DFT results

Formula & Symmetry & Case & Method & Remark & Result \\
\hline
monoclinic HfO$_2$ & P2$_1$/c & palladium replacing hafnium (PdHf), μ$_{tot}$(q = -1) = 1 μB, μ$_{tot}$(q = -2) = 0 μB, q = -1 in a metastable atomic configuration & r2SCAN meta-GGA & a lower electronic state was found; the carrier changes its orbital on the way; the host also self-traps holes; such barriers missed their lab check, and real ones can be far lower & Marcus capture barrier (hole capture at charge -2) 0.01 eV \\
alpha-quartz O$_2$Si & P3$_2$21 & interstitial iridium atom (Ir$_{\mathrm{i}}$), μ$_{tot}$(q = -1) = 0 μB, μ$_{tot}$(q = -2) = 1 μB, q = -2 in a metastable atomic configuration & HISS & one vibration describes it poorly; from an extrapolated curve; such barriers missed their lab check, and real ones can be far lower & Marcus capture barrier (electron capture at charge -1) 0.41 eV \\
Si & - & interstitial arsenic atom (As$_{\mathrm{i}}$), spin magnetic moments of 1 and 0 μB in charge states 0 and -1, respectively & DD-r2SCAN & other motions may carry the capture; one vibration describes it poorly; such barriers missed their lab check, and real ones can be far lower & Marcus capture barrier (electron capture at charge 0) 0.14 eV; Marcus capture barrier (hole capture at charge -1) 0.85 eV \\
beta-N$_4$Si$_3$ & - & silicon self-interstitial (Si$_{\mathrm{i}}$), spin magnetic moments of 0 and 1 μB in charge states +2 and +1, respectively & HISS & other motions may carry the capture; such barriers missed their lab check, and real ones can be far lower & Marcus capture barrier (hole capture at charge +1) 1.05 eV \\